First-principles data

Y2Hf3N4 (P-3m1) by r2SCAN => bulk modulus K 200 GPa